Computed values

- cubic perovskite BaMoO3, Hf_Mo, substituted fraction x = 1/8: DFT (LDA) electronic density of states near the Fermi level (within about 0.4 eV) 0.375 states/eV per atom
- ZrCo2Zn in P4/mmm, no. 123, Cd_Zn, substituted fraction x = 1/8: BEEF-vdW electronic density of states near the Fermi level (within about 0.4 eV) 0.359 states/eV per atom
- Ti4CSb2P in P-3m1, no. 164, V_C⁰, 32 atoms per supercell: DFT (LDA) electronic density of states near the Fermi level (within about 0.4 eV) 0.678 states/eV per atom
- Sr6PtBi2 in P-62m, no. 189, K_Sr (11-fold site), substituted fraction x = 1/18: DFT-HSE06 electronic density of states near the Fermi level (within about 0.4 eV) 0.489 states/eV per atom
- Ca2RhPt3 in R-3m, no. 166: r2SCAN+SOC electronic density of states near the Fermi level (within about 0.4 eV) 0.489 states/eV per atom
- Pt3Al in I4/mcm, Ni substituting for Al, 25% Ni: DFT-PBEsol electronic density of states near the Fermi level (within about 0.4 eV) 0.919 states/eV per atom, near-E_F spin polarization -12.63 %, cell spin magnetic moment 1.104 μB, largest atomic spin magnetic moment 0.636 μB
- BaLaSi2 in Cmcm, no. 63: MS-B86bl electronic density of states near the Fermi level (within about 0.4 eV) 0.648 states/eV per atom
- Mg5Pd4In4 in P-1, no. 2, V_Pd⁰, 26 atoms per supercell: DFT-PBEsol electronic density of states near the Fermi level (within about 0.4 eV) 0.296 states/eV per atom
- ZrNbIr10 in C2/m, no. 12: r2SCAN+rVV10 electronic density of states near the Fermi level (within about 0.4 eV) 0.709 states/eV per atom
- Ru2CoAl3 in P-3m1, no. 164, Ni_Ru, substituted fraction x = 1/12: DFT-PBEsol electronic density of states near the Fermi level (within about 0.4 eV) 0.693 states/eV per atom
- BaMg9Al3 in C2/m, no. 12, Cu_Mg (10-fold site), substituted fraction x = 1/36: r2SCAN+SOC (remark: doubtful) electronic density of states near the Fermi level (within about 0.4 eV) 0.386 states/eV per atom
- Sc3Rh4Zn in R-3m, no. 166, Lu_Sc (14-fold site), substituted fraction x = 1/12: TASK (remark: doubtful: the k-mesh, or the interpolation on it, may be too coarse) electronic density of states near the Fermi level (within about 0.4 eV) 0.277 states/eV per atom
- Mo4Co4GeSi3 in C2, Ga substituting for Si (site 1 of 2), 1 in 9: DFT-PBEsol electronic density of states near the Fermi level (within about 0.4 eV) 0.727 states/eV per atom
- Pd5Si in Cmcm, Pb substituting for Si, 1 in 6: mBEEF electronic density of states near the Fermi level (within about 0.4 eV) 0.683 states/eV per atom
- ordered Cd3SnS2Te1.5Se0.5 in Fmm2, no. 42: DFT-r2SCAN electronic density of states near the Fermi level (within about 0.4 eV) 0.130 states/eV per atom
- Sr2Cu in C2/m, no. 12: DFT-r2SCAN electronic density of states near the Fermi level (within about 0.4 eV) 0.800 states/eV per atom
- D019 MoIr3, Sb_Mo, substituted fraction x = 1/6: DFT-PBEsol electronic density of states near the Fermi level (within about 0.4 eV) 0.589 states/eV per atom
- Ba2CuGa3Ge4 in P-4m2, La substituting for Ba, 25% La: optB86b-vdW (remark: doubtful) electronic density of states near the Fermi level (within about 0.4 eV) 0.347 states/eV per atom
- ordered CaPd2Sn0.5Ge1.5 in C222, no. 21, Zn_Ge (4-fold site), substituted fraction x = 1/9: DFT-HSE06 electronic density of states near the Fermi level (within about 0.4 eV) 0.381 states/eV per atom
- La2Cu4As3P in Amm2: DFT-PBEsol electronic density of states near the Fermi level (within about 0.4 eV) 0.361 states/eV per atom, formation energy referenced to the I4/mmm phases of LaCu2P2 and LaCu2As2 -0.087 meV atom⁻¹
- Ti2Zr2MoC5 in R3m, neutral C vacancy (site 3 of 5), 40-atom cell: HISS electronic density of states near the Fermi level (within about 0.4 eV) 0.187 states/eV per atom
- ScZr4 in C2/m: DFT (LDA) electronic density of states near the Fermi level (within about 0.4 eV) 1.489 states/eV per atom
- Ti16Al15Ge in I4/mmm, no. 139: HISS electronic density of states near the Fermi level (within about 0.4 eV) 0.497 states/eV per atom
- VPt12Pd3 in P4/mmm, no. 123, Au_Pt (site 3 of 5), 8.33% Au doping: DFT-HSE06 electronic density of states near the Fermi level (within about 0.4 eV) 0.942 states/eV per atom
- V6IrAu in Pm-3: OFR2 electronic density of states near the Fermi level (within about 0.4 eV) 1.068 states/eV per atom
- La2Rh3Zn in R-3m, no. 166, H_i⁰, 24 atoms per supercell: BEEF-vdW electronic density of states near the Fermi level (within about 0.4 eV) 0.452 states/eV per atom
- Sr2Au4Al3Ge in P-4m2, no. 115, As_Ge, substituted fraction x = 1/4: DFT-r2SCAN electronic density of states near the Fermi level (within about 0.4 eV) 0.400 states/eV per atom
- WMo2Pt in Amm2, no. 38, Ta_Mo (site 2 of 3), substituted fraction x = 1/16: DFT-PBEsol electronic density of states near the Fermi level (within about 0.4 eV) 0.833 states/eV per atom
- Y6Al2N in Fm-3m, no. 225, V_Al⁰, 36 atoms per supercell: DFT-r2SCAN electronic density of states near the Fermi level (within about 0.4 eV) 0.831 states/eV per atom
- NbTi5C6 in P2/m, no. 10: DFT-PBEsol electronic density of states near the Fermi level (within about 0.4 eV) 0.220 states/eV per atom
- Nb3WSi2C6 in P3m1, no. 156, Sn_Si (site 1 of 2), substituted fraction x = 1/6: DFT-r2SCAN electronic density of states near the Fermi level (within about 0.4 eV) 0.390 states/eV per atom
- NiSn4 in P4/nbm, Al substituting for Sn, 6.25% Al: HISS (remark: doubtful: this method may have relaxed the cell to another structure than the given one) electronic density of states near the Fermi level (within about 0.4 eV) 0.328 states/eV per atom